Simulation summary

TmAu4 (I4/m), (121) surface plane by r²SCAN → work function 4.4 eV
La3Nd2Sn4 (P21/c), (100) surface by r2SCAN+rVV10 → work function 4.2 eV